Computed values

Q: What does DFT-r2SCAN give for intermetallic YZrPt₂ (P2₁/m, monoclinic)?
A: The unscreened plasma frequency is 3.46 eV, the square root of the mean-square Fermi velocity is 3.61 ×10⁵ m/s, the ρ·λ is 16.5 ×10⁻¹⁶ Ω m², the ωp,min is 3.20 eV, the largest intraband plasma frequency is 3.60 eV and the resistivity × MFP along the best axis is 15.6 ×10⁻¹⁶ Ω m².

Task: estimate the DFT-r2SCAN result for Y5GaSi2 (I4/mcm).
Answer: unscreened plasma frequency 1.81 eV, square root of the mean-square Fermi velocity 2.48 ×10⁵ m/s, ρ·λ 39.7 ×10⁻¹⁶ Ω m², ωp,min 1.54 eV, largest intraband plasma frequency 1.93 eV and resistivity × MFP along the best axis 36.2 ×10⁻¹⁶ Ω m²

Task: estimate the DFT-r2SCAN result for intermetallic La₃RhIn₅ (P6̄2m, hexagonal).
Answer: minimum La–Rh interatomic distance 2.96 Å, minimum Rh–In interatomic distance 2.97 Å and dNN(In–In) 3.01 Å

Task: estimate the DFT-r2SCAN result for intermetallic CaLa₄Pt₄ (I4/m, tetragonal).
Answer: absorptive part of the interband relative permittivity at 0.5 eV 45, absorptive part of the interband relative permittivity at 0.75 eV 31, absorptive part of the interband relative permittivity at 1 eV 26, absorptive part of the interband relative permittivity at 1.25 eV 28, absorptive part of the interband relative permittivity at 1.5 eV 28 and absorptive part of the interband relative permittivity at 2 eV 11

Task: estimate the DFT-r2SCAN result for the potassium magnesium palladium oxide K₂MgPd₂O₆ (C2/m, monoclinic).
Answer: mean K Bader volume 17.9 Å3, mean Mg Bader volume 4.6 Å3, mean Pd Bader volume 11.3 Å3 and mean O Bader volume 13.7 Å3

Task: estimate the DFT-r2SCAN result for the magnesium zirconium nitride MgZr₃N (Pmmm, orthorhombic).
Answer: optical absorption per unit volume of a small spherical particle in water between 400 and 700 nm 17 μm²/μm³ and optical absorption per unit volume of a small spherical particle in water between 700 and 1350 nm 4.7 μm²/μm³

Task: estimate the DFT-r2SCAN result for intermetallic Ta₂VRu₃ (Cmmm, orthorhombic).
Answer: ΔHf -0.31 eV/atom

Q: What does DFT-HSE06 give for CrBaSbO₆ (P312, trigonal)?
A: The calculated smallest valence-to-conduction band separation at the same k-point is 2.57 eV and the calculated band gap including spin-orbit coupling is 2.49 eV.

Task: estimate the r2SCAN+rVV10 result for the rubidium cerium neptunium sulfide Rb₂CeNpS₄ (P2/m, monoclinic).
Answer: electron effective mass 0.76 m₀

Task: estimate the DFT-r2SCAN result for the hafnium cobalt germanide HfCo₆Ge₆ (P6/mmm, hexagonal).
Answer: real part of the dielectric function at 633 nm 7.0 and absorptive part ε2 of the complex permittivity for 633 nm light 17

Q: What does DFT-r2SCAN give for KScP₂O₇ (potassium scandium pyrophosphate) (P2₁/c, monoclinic)?
A: The elastic stiffness constant C44 is 20.6 GPa, the elastic stiffness constant C55 is 24.6 GPa, the elastic stiffness constant C66 is 59.2 GPa, the elastic stiffness constant C15 is 5.5 GPa, the elastic stiffness constant C25 is 6.3 GPa and the elastic stiffness constant C35 is -7.9 GPa.

Task: estimate the DFT-r2SCAN result for the magnesium manganese gallium nitride Mg₂MnGaN₄ (Pmn2₁, orthorhombic).
Answer: effective density of states for holes at T = 300 K 3.4e+19 per cm³, splitting between the top valence band and the next same-spin band 0.64 eV and absolute VBM↑–VBM↓ separation 1.25 eV

Task: estimate the DFT-HSE06 result for the potassium lithium protactinium telluride K₂LiPaTe₄ (P2/m, monoclinic).
Answer: calculated smallest valence-to-conduction band separation at the same k-point 1.74 eV, calculated band gap including spin-orbit coupling 1.45 eV and calculated min. direct gap (incl. SOC) 1.55 eV

Task: estimate the r2SCAN+U result for the sodium lithium nickel fluoride Na₂LiNiF₆ (I4/mmm, tetragonal).
Answer: ΔHf -2.60 eV/atom

Q: What does r2SCAN + SOC give for TiTaSbO6 (P-1)?
A: The VB spin splitting is 0.00 meV, the linear-in-k valence-band spin-splitting parameter is 0.00 eV Å, the conduction-band spin splitting is 0.00 meV and the coefficient α of the linear-in-k spin splitting in the conduction band is 0.00 eV Å.

Q: What does DFT-r2SCAN give for Ag2MgF4 (Cmmm)?
A: The B0 is 58 GPa.